| Compound | Symmetry | Functional | Electrical resistivity at 300 K [uOhm cm] |
|---|---|---|---|
| intermetallic BaIrNiAg | R3m | DFT (r2SCAN) | 19.9 |